First-principles data

Compound	Case	Functional	Remark	Standard Gibbs free energy change at 25 °C [kJ/mol]
the aqueous conversion of [VO2(C2H5NO2)2(H2O)]⁺ (trigonal bipyramidal, singlet, ligand bound by 2 carboxyl O, protonated at amine N ×2) to [VO(C2H5NO2)2(OH)2(H2O)]⁺ (octahedral, singlet, ligand bound by 2 carboxyl O, protonated at amine N ×2)	balanced by liquid water; ligand, in any protonation state: glycinate	ωB97M-V/SMD//B3LYP-D4 with no outer waters	not checked against measurements	9.9
aqueous conversion of [Zn(C5H10NO2S)(H2O)3]⁺ (octahedral, singlet, ligand bound by 1 amine N, 1 carboxyl O and 1 thioether S) to [Zn(C5H10NO2S)(H2O)2]⁺ (square pyramidal, singlet, ligand bound by 1 amine N, 1 carboxyl O and 1 thioether S)	balanced by liquid water; ligand, in any protonation state: L-methioninate	LC-ωPBE-D3(BJ)/SMD//B3LYP-D4 with no outer waters	not checked against measurements	-1.7
aqueous conversion of [Mn(C2H4NO2)2(H2O)2] (distorted octahedral, sextet, ligand bound by 2 amine N and 2 carboxyl O) to [Mn(C2H4NO2)2(H2O)] (trigonal bipyramidal, sextet, ligand bound by 2 amine N and 2 carboxyl O)	balanced by liquid water; ligand, in any protonation state: glycinate	r²SCAN-D4/SMD//B3LYP-D4 with no outer waters	not checked against measurements	5.5
aqueous conversion of [TiO(C2H4NO2)2(OH)2]²⁻ (distorted octahedral, singlet, ligand bound by 2 amine N and 1 carboxyl O) to [TiO(C2H4NO2)2(OH)2]²⁻ (octahedral, singlet, ligand bound by 1 amine N and 2 carboxyl O)	ligand, in any protonation state: glycinate	ωB97M-V/SMD//B3LYP-D4 with no outer waters	not checked against measurements	-3.4